Simulation summary

Within vdW-DF3-opt1, the (010) surface of LaScC in Pmmn, no. 59 (18.3 Å thick layer) is found to have a work function of 2.93 eV.
The (110) surface of Nb2RhCo in P4/mmm, no. 123 (7.9 Å thick layer) was studied in HSE06, where its work function equals 4.10 eV.
SrPtPd2As in C2/m, no. 12 was studied in HISS, where its density of states within about 0.4 eV of the Fermi level equals 0.352 states/eV per atom.
Within r2SCAN, neutral Va(S) (4-fold site) in CoVS3 in P21/m, no. 11 (calculated in a cell of 30 atoms) is found to have a density of states within about 0.4 eV of the Fermi level of 0.417 states/eV per atom, a spin polarisation near the Fermi level of 45.25 %, a net spin moment of the cell of 13.72 μB and a largest spin moment on one atom of 1.578 μB.